First-principles data

At the r2SCAN+D3(BJ)-ATM level, a neutral cadmium-site vacancy (V(Cd)) in orthorhombic Ba2CdTe3 (#62) (vs. pure elements, 48 atoms/cell) (remark: doubtful: it includes the strain energy of another functional's geometry) shows a formation energy E_f of 2.81 eV. According to WC, the (010) surface of monoclinic MgPb2SnSe4 (#12) (t_film = 4.2 Å) has an E_vac − E_CBM of 3.05 eV.